First-principles data

formula, symmetry, method, calculated smallest valence-to-conduction band separation at the same k-point [eV]
K3Li3P2, R-3m, HSE06, 2.07